reaction Ru(CH2CHCH2)2(cod)* + O* → Ru(CH2CHCH2)(CH2CHCH)(cod)* + OH* on Ru(0001) precovered with 7.5 O per nm², 1.59 nm² cell, cod: 1,5-cyclooctadiene by r²SCAN+rVV10//rev-vdW-DF2 (remark: the same calculation in rev-vdW-DF2 missed its lab check on clean surfaces' barriers; the clean surface's cell may differ in width) => transition-state destabilisation relative to the clean surface, both energies referenced to the gas (positive = less stable) 1.04 eV
step HCOOH* + F* → HCOO* + HF* on Rh(111) with a preadsorbed F coverage of 9.9 nm⁻², supercell area of 1.01 nm² by rev-vdW-DF2 (remark: this method missed its lab check on clean surfaces' barriers; only an estimate, as no saddle converged; the clean surface's value is doubtful; it binds differently on the clean surface) => transition-state destabilisation relative to the clean surface, both energies referenced to the gas (positive = less stable) 0.80 eV
bond-breaking step HCHO* → HCO* + hydrogen adatom on molybdenum (110) with a preadsorbed C₆H₆ density of 1.7 nm⁻², supercell area of 1.75 nm² by rev-vdW-DF2 (remark: this method missed its lab check on clean surfaces' barriers; the clean surface's cell may differ in width) => transition-state destabilisation relative to the clean surface, both energies referenced to the gas (positive = less stable) -0.03 eV